First-principles data

compound, space group, theory, hole mass (harmonic mean over directions) [m_e]
orthorhombic In4BP3As2, No. 44, TASK, 0.172